DFT results

We ran rev-vdW-DF2 on (3-dimethylaminopropyl)dimethylindium adsorbed on bare Cu(111) (associative (non-dissociative) adsorption at 1.14 nm⁻²) (remark: the same calculation in r2SCAN+rVV10 missed its lab check; partly dissociated, with a bond stretched by over 18%; at best metastable, as a reacted form is lower in r2SCAN+rVV10) and found that its adsorption energy (negative if bound) is -0.99 eV.
When ZnEt2 adsorbed on 4H-SiC(0001), with one H on each top Si atom (associative (non-dissociative) adsorption at 0.64 nm⁻²) is calculated with rev-vdW-DF2//r2SCAN+rVV10 (remark: not checked against measurements), the adsorption energy (negative if bound) is -0.36 eV.
We ran rev-vdW-DF2 on trisilylamine adsorbed on bare θ-TaN(0001), ending in Ta (associative (non-dissociative) adsorption at 1.12 nm⁻²) (remark: the same calculation in r2SCAN+rVV10 missed its lab check; the surface is metastable, as it has a lower form; at best metastable, as a reacted form is lower in r2SCAN+rVV10) and found that its adsorption energy (negative if bound) is -7.16 eV.
When Si2H6 adsorbed on Si-terminated NbSi2(10-12) is calculated with r2SCAN+rVV10//rev-vdW-DF2 (remark: the same calculation in rev-vdW-DF2 missed its lab check; some starts fell apart, so it may be short-lived), the adsorption energy E_ads (negative = bound) is -1.00 eV and the ΔE_form (ref. SiH₄(g) and H₂(g)) is -0.88 eV.